First-principles data

Within PBEsol, a neutral Au vacancy in L12 AuCu3 (Pm-3m) (32-atom cell) is found to have an average DOS within approximately ±0.4 eV of the Fermi level of 0.302 states/eV per atom.